Calculated properties

CaRhPtGa2 in P4/nmm
functional: MACE-MPA-0 (machine-learned potential)
enthalpy of formation: -0.83 eV/atom

MnPt4CoNi3 in Imm2
functional: HSE06
remark: doubtful: it includes the strain energy of another functional's geometry
enthalpy of formation: -0.37 eV/atom

Hf3WSc3N8 in R-3m
functional: MACE-MPA-0 (machine-learned potential)
enthalpy of formation: -1.64 eV/atom

In5Al2NP6 in Cm
functional: r2SCAN
enthalpy of formation: -0.39 eV/atom

BaBiSbB2O7 in R3
functional: r2SCAN
enthalpy of formation: -2.25 eV/atom

TaNb7P8 in Cmm2
functional: PBEsol
enthalpy of formation: -1.10 eV/atom

Sc2LuMg3N3O3 in C2/m
functional: r2SCAN
enthalpy of formation: -2.46 eV/atom

Sc3Ca2Li3 in Amm2
functional: LDA
remark: doubtful: it includes the strain energy of another functional's geometry
enthalpy of formation: 0.28 eV/atom

Sn3InNi2 in Pn-3m
functional: PBEsol
enthalpy of formation: -0.24 eV/atom

Li8AuCu in I4_1/a
functional: optB86b-vdW
remark: doubtful: it includes the strain energy of another functional's geometry
enthalpy of formation: -0.15 eV/atom

Ni4ZrHf2Si4 in Immm
functional: PET-OMat-S (machine-learned potential)
enthalpy of formation: -0.87 eV/atom

Ga4Al3MnCo8 in Pm-3m
functional: r2SCAN
enthalpy of formation: -0.33 eV/atom

InGa4P4Sb in Imm2
functional: r2SCAN
enthalpy of formation: -0.39 eV/atom

AgSnCl3 in R-3
functional: PBEsol
enthalpy of formation: -0.78 eV/atom

PtHgCl6 in C2/m, two-dimensional crystal, 1L
functional: LDA
remark: doubtful: it includes the strain energy of another functional's geometry
enthalpy of formation: -0.66 eV/atom

AlCuCo3 in P2/m
functional: PET-OMat-S (machine-learned potential)
enthalpy of formation: 0.02 eV/atom